Calculated properties

When the zinc interstitial in Ga<sub>7</sub>Te<sub>10</sub> (space group R32) is calculated with the study of a defect (r2SCAN+rVV10, against HSE06's band edges), the defect's formation energy in mid-gap, under the growth that favours it is 1.54 eV and the interstitial's formation energy in mid-gap, from its element is 0.59 eV.

We ran the study of a defect (r2SCAN+rVV10, against HSE06's band edges) on the copper interstitial in β-stannous sulfide (space group Cmcm) and found that its defect's formation energy in mid-gap, under the growth that favours it is 0.47 eV and its interstitial's formation energy in mid-gap, from its element is 0.47 eV.

We ran the study of a defect (r2SCAN+rVV10, against HSE06's band edges) on a tantalum-on-copper substitution in Ga<sub>3</sub>Cu<sub>3</sub>Te<sub>4</sub>Se<sub>2</sub> (space group C2) and found that its defect's formation energy in mid-gap, under the growth that favours it is 3.56 eV.

When a zinc-on-thulium substitution in dithulium trisulfide (Tm<sub>2</sub>S<sub>3</sub>) (space group P2<sub>1</sub>/m) is calculated with the study of a defect (r2SCAN, against HSE06's band edges, with one trapped carrier's self-interaction removed), the defect's formation energy in mid-gap, under the growth that favours it is 0.84 eV.